Simulation summary

Crystal, Symmetry, Functional, Density of states within about 0.2 eV of the Fermi level [states/eV per atom]
trigonal Y2Cu6Al, "P-3m1, trigonal", BLYP, 0.500